[PBE against the same structure] CaNiN [P4/mmm], compare: structure: energy in PBE above the lower structure in its try's report = 32 meV per atom